compound	space group	method	result
Ti3Cu2Ga	P4/mmm	r2SCAN	Im ε_inter at ħω = 3 eV 12; Im ε_inter at ħω = 5 eV 9.6
monoclinic PdZrTe3	P2_1/m, No. 11	r2SCAN+rVV10	Im ε_inter at ħω = 0.5 eV 41; Im ε_inter at ħω = 0.75 eV 26; Im ε_inter at ħω = 1 eV 24; Im ε_inter at ħω = 1.25 eV 14; Im ε_inter at ħω = 1.5 eV 9.8; Im ε_inter at ħω = 2 eV 12
monoclinic V11CrB8	P2/m, No. 10	r2SCAN	Im ε_inter at ħω = 0.5 eV 62; Im ε_inter at ħω = 0.75 eV 57; Im ε_inter at ħω = 1 eV 47; Im ε_inter at ħω = 1.25 eV 34; Im ε_inter at ħω = 1.5 eV 28; Im ε_inter at ħω = 2 eV 24
BaNiIrGe2	I-4m2	r2SCAN	Im ε_inter at ħω = 0.5 eV 37; Im ε_inter at ħω = 0.75 eV 29; Im ε_inter at ħω = 1 eV 21; Im ε_inter at ħω = 1.25 eV 21; Im ε_inter at ħω = 1.5 eV 18; Im ε_inter at ħω = 2 eV 14
Y5Ni3	P63/mcm	r2SCAN	Im ε_inter at ħω = 0.5 eV 83; Im ε_inter at ħω = 0.75 eV 69; Im ε_inter at ħω = 1 eV 44; Im ε_inter at ħω = 1.25 eV 29; Im ε_inter at ħω = 1.5 eV 21; Im ε_inter at ħω = 2 eV 19
orthorhombic SrZnGa2Si	Imm2, No. 44	r2SCAN	Im ε_inter at ħω = 0.5 eV 54; Im ε_inter at ħω = 0.75 eV 18; Im ε_inter at ħω = 1 eV 13; Im ε_inter at ħω = 1.25 eV 12; Im ε_inter at ħω = 1.5 eV 16; Im ε_inter at ħω = 2 eV 24
tetragonal NbRh3Zn2	P4/mmm, No. 123	r2SCAN	Im ε_inter at ħω = 3 eV 20; Im ε_inter at ħω = 5 eV 11
monoclinic Ag2Zn7Ga2	C2/m, No. 12	r2SCAN	Im ε_inter at ħω = 0.5 eV 108; Im ε_inter at ħω = 0.75 eV 77; Im ε_inter at ħω = 1 eV 60; Im ε_inter at ħω = 1.25 eV 44; Im ε_inter at ħω = 1.5 eV 36; Im ε_inter at ħω = 2 eV 25